DFT results

According to r²SCAN ΔSCF, an Al atom (bonded to 7 Ti at 2.64 to 2.84 Å, 1 Al at 2.83 Å and 1 Hf at 3.12 Å; bonded to the added Al; in the electrode's outer plane) at Al on Ti's site (in the electrode's outer plane) in a stack of amorphous HfO2 between Ti3AlC(001) electrodes (remark: atoms' shifts narrowly missed their lab check; one small model of the interface; the stack's own moments are left out; the frozen core made Al's shifts 12% off in test molecules) has a core-level Al 2p binding-energy shift (relative to the same atom without the defect) of 0.10 eV.
At the r²SCAN + Landauer transport level, the Σ25 (534)[11-2] symmetric tilt grain boundary in CsCl-type RuAl (remark: this method missed its lab check on pure metals' clean boundaries) shows a specific resistance of one spin channel alone (spin up) of 2.48 fΩ m² and a specific resistance of one spin channel alone (spin down) of 2.30 fΩ m².
At the DD-r²SCAN level, antimony incorporated on the aluminum sublattice (Sb_Al) in alpha-Al2O3 (space group R-3c, rhombohedral) (total spin moment of 0 μB in the 0 charge state and 1 μB in the -1 charge state) (remark: such values missed their lab check) shows an emission width at 0 K (hole capture at charge -1) of 0.62 eV.
According to scalar-relativistic PBE0, an isolated system of one neutral nickel atom and one neutral arsenic atom (lowest-lying state found, measured from the free-atom dissociation limit) (remark: not checked against measurements) has an interaction energy (2 Å apart) of -1.919 eV.
According to DFT-r2SCAN, the ruthenium interstitial (Ru_i) in YAl3N4 (space group Cm, monoclinic) (ordered alloy) (remark: the guest may have taken a host atom's site) has a Bader charge of the Ru atom (defect charge +4) of 1.15 e.
According to DFT-r2SCAN, H interstitial at the (111) intrinsic stacking fault in Pt (space group Fm-3m, cubic) has a Bader charge of H (on the lowest site in the fault) of -0.02 e, a distance from H to its nearest atom (on the lowest site in the fault) of 1.75 Å, a Bader charge of H (far from the fault) of -0.06 e, a distance from H to its nearest atom (far from the fault) of 1.805 Å and a relaxation volume (far from the fault) of 4.0 Å³.
At the DFT-HSE06 level, the iron interstitial (Fe_i) in α-quartz SiO2 (space group P3221, trigonal) (charge +1, spin 3/2, about C2 symmetry, nucleus: Si with 4 O at 1.60 to 1.65 Å, 2.94 Å from the atom with the most spin, mean of 2 alike) (remark: the isotropic part lacks core polarization) shows a principal ²⁹Si hyperfine value (smallest in size) of 0.03 MHz, a principal ²⁹Si hyperfine value (middle in size) of 0.17 MHz and a principal ²⁹Si hyperfine value (largest in size) of -1.62 MHz.
At the harmonic transition-state theory on rev-vdW-DF2 level, the reaction HCO* → CO* + H* on Al-terminated Al3Ta(110) (remark: this method missed its lab check on barriers) shows a log10 of the forward rate constant in s⁻¹ (200 °C) of 3.4, a log10 of the forward rate constant in s⁻¹ (300 °C) of 5.1, a log10 of the forward rate constant in s⁻¹ (400 °C) of 6.4 and a log10 of the backward rate constant in s⁻¹ (300 °C, per site at unit coverages) of 6.1.
At the PBEsol + Boltzmann transport level, flat, adsorbate-free fcc Rh(111) surface (A = 100 Å² per surface cell) (remark: the same calculation in r2SCAN missed its lab check) shows a diffuseness 1 - p of electron scattering (share of drift momentum lost, 0 if specular) of 0.623, an added resistivity times thickness per surface of a thick film of 3.25 μΩ cm nm, a diffuseness 1 - p of electron scattering (share of drift momentum lost, 0 if specular) (before relaxation) of 0.623 and an added resistivity times thickness per surface of a thick film (if it were fully diffuse) of 5.22 μΩ cm nm.
At the LAK + defect scattering theory level, Al on Pd's site in PdAl (space group P213) (remark: not checked against measurements) shows a residual resistivity in the dilute limit of 13.5 μΩ cm per at.%.
According to HSE06-D3(BJ)//r²SCAN+rVV10, the ligand transfer F* + SiCl3(CH3) → Cl* + SiFCl2(CH3), which hands Cl to the added Al atom (originally bonded to 5 F) on α-AlF3(01-12) + 1 AlF3 (1.92 nm^2 surface supercell) (remark: r2SCAN+rVV10 missed its lab check on barriers; a lower path may exist; the barrier may be largely the molecule's release from another site) has an activation barrier (from the adsorbed state) of 1.59 eV, a transition-state energy (relative to the separated reactants) of 0.82 eV, a reverse barrier (from the adsorbed products) of 2.10 eV and an overall barrier (largest rise from any state to a later one, desorption included) of 1.59 eV.
According to DFT-r2SCAN, the fluorine interstitial (F_i) in wurtzite BeO (space group P63mc, hexagonal) (remark: the guest may have taken a host atom's site; this charge state isn't settled) has a distance from the F atom to its nearest neighbour, Be (charge +2) of 1.68 Å.
According to HSE06 on r²SCAN geometries, a Ga atom (bonded to 4 O; to 5 O without the defect; 2.39 Å from the defect) at an O vacancy (charge 0; the missing O was bonded to 3 Ga; nearest metals Ga at 1.7 Å, Ga at 1.9 Å, Ga at 2.4 Å, Ga at 2.8 Å and Zn at 3.3 Å) in amorphous InGaZnO4 generated with a cooling rate of 3 K/ps (remark: such values missed their lab check; a learned potential made the glass) has a quadrupole coupling C_Q of ⁷¹Ga of 32.7 MHz.
According to PBE0-D3(BJ)//ωB97X-D3(BJ), the gas-phase dissociative electron attachment e⁻ + Ru(allyl)Br(CO)2 → RuBr(CO)2⁻ + allyl (remark: not checked against measurements) has a thermochemical threshold energy at 0 K of -0.41 eV.
At the r²SCAN on r²SCAN+rVV10 geometries level, a Cl atom (bonded to 3 Co of the surface) of reacted SiMe3Cl (split into C2H6Si (on Co), CH3 (on Co) and Cl (on Co)) on bare Co(0001) (coverage 1.19 per nm²) (remark: other products may be lower) shows a Bader charge of Cl (ground state) of -0.57 e, a Bader charge of Cl (with the core hole, counting its charge) of -0.06 e and an adsorbate's gain of Bader electrons with the core hole (which overstates the charge transfer) of 0.58.
According to r²SCAN+rVV10, Si(100)-(2×1) with one Cl on each dimer atom and adsorbed COS (adsorbed without dissociation, 0.85/nm²) has a deformation energy of the surface of 0.00 eV, a deformation energy of the adsorbate of 0.00 eV, an interaction energy of the deformed adsorbate and surface of -0.17 eV, a nonlocal dispersion term of the adsorption energy of -0.12 eV, a zero-point energy change on adsorption of 0.01 eV and a highest harmonic wavenumber of the adsorbate of 2109 cm-1.
According to rev-vdW-DF2, atomic hydrogen occupying a subsurface interstice of the stepped Ir(211) facet (weakest-bound H at 9.6 atoms/nm² (7/cell), most stable site at 2.15–4.3 Å depth, others still adsorbed) (remark: this method missed its lab check on pure metals) has an energy relative to H on the surface of 1.48 eV.
At the LC-ωPBE-D3(BJ)/SMD//B3LYP-D4 level, the aqueous cleavage of the Si-N bond of Si(NHSiH3)2(NH2)-NHSiH3 (a cluster model of silicon nitride) by H3PO4 (3 further explicit waters, etchant at 1 mol/L, associative path) (remark: this method missed its lab check; the change with temperature is unreliable; ωB97M-V's Si-N barriers are far below those from measured etch rates) shows a log10 of the Eyring rate per bond in s⁻¹ (80 °C, 1 mol/L of etchant) of 7.6 and a log10 of the Eyring rate per bond in s⁻¹ (160 °C, 1 mol/L of etchant) of 7.2.
At the r²SCAN+rVV10 level, palladium cluster (n = 4) on a graphene support (most favorable lying-down configuration) shows a shortest Pd-Pd distance within the cluster of 2.71 Å, a shortest distance to a surface C atom of 2.15 Å, a net Bader charge on the cluster of 0.44 e, a net Hirshfeld spin moment on the cluster of 0.0 μB and an adhesion energy against the free cluster frozen in this shape (positive if bound) of 2.42 eV.
At the r²SCAN on r²SCAN+rVV10 geometries level, a surface O atom (bonded to 3 Hf, and to Mo of the adsorbate; 1.2 Å below the adsorbate-free surface's top heavy atom) beside the adsorbed product of the step O-MoF5* + H2O → O-MoF4(OH)* + HF (earlier: MoF6 binds at O-H and loses F as HF) on hydroxylated monoclinic HfO2(-111) surface (2.3 terminal OH/nm², 2.3 bridging OH/nm²) (adsorbed at an areal density of 0.76/nm²) (remark: the product may have lower forms) shows a Bader charge of O (ground state) of -1.22 e and a Bader charge of O (with the core hole, counting its charge) of -0.79 e.
At the r²SCAN+rVV10 on rescaled PBEsol geometries level, the densely packed step exposing a triangular microfacet (step B) on the (111) facet of CoSi2 (fluorite phase, stoichiometric monolayer step from vicinal (331), unreconstructed 7.6 Å terraces topped by an intact Si-Co-Si triple layer, PBEsol-preferred edge termination at the middle of the chemical potential range, its most undercoordinated atom Co with 6 neighbors) (remark: this method missed its lab check) shows a step formation energy per period of 655 meV and a step formation energy per length of 174.6 meV/Å.
At the DD-r²SCAN level, the vacancy–silicon complex (V_N–Si_N) in β-Si3N4 (on N bonded to 3 Si at 1.73 Å on average and N bonded to 3 Si at 1.74 Å on average, magnetization 1 μB per cell at charge +1 and 0 μB per cell at charge 0, not the lowest-energy form at charge +1) (remark: such values missed their lab check) shows an emission width at 0 K (electron capture at charge +1) of 0.62 eV and an emission width at 0 K (hole capture at charge 0) of 0.53 eV.
According to DFT-r2SCAN, a Zn atom (bonded to 4 O; 2.80 Å from the defect) at an O vacancy holding two H (charge +2; as one H on metal and a hydroxyl; the missing O was bonded to 1 In, 1 Ga and 2 Zn; nearest metals In at 2.0 Å, Zn at 2.2 Å, Zn at 2.4 Å, Ga at 2.6 Å and Zn at 3.5 Å) in a-In–Ga–Zn–O with cation ratio In:Ga:Zn = 1:1:2 (remark: not checked against measurements; a learned potential made the glass; includes a lasting rearrangement of the glass; without the cell's charged background, about 0.2 eV higher per unit of positive charge; with the core hole its sign may differ) has an initial-state Zn 1s binding-energy shift (relative to its element's mean in the defect-free film) of 0.05 eV and an initial-state Zn 1s binding-energy shift (relative to the same atom without the defect) of 0.08 eV.
According to ωB97M-V/SMD//B3LYP-D4 with no outer waters, aqueous [VO3F]²⁻ (tetrahedral, singlet) has a HOMO energy of -9.212 eV, a LUMO energy (may be a diffuse state) of 1.019 eV, a continuum solvation energy of -951.3 kJ/mol and a dipole moment (about the center of mass) of 2.96 D.